Compound	Space group	System	Method	Remark	Energy relative to the rutile phase [meV atom⁻¹]
TiO2	Pnma	-	GFN1-xTB (tight binding)	doubtful: it relaxed to a cell whose proportions differ from the given one's by over 8%	126.3
SnO2	P3221	-	DFT-LDA	doubtful: it includes the strain energy of another functional's geometry	506.0
GeO2	P-3m1	-	PBE+D3	doubtful: it includes the strain energy of another functional's geometry	137.8
γ-MgH2	Pbcn	started as Pbcn	vdW-DF	-	4.02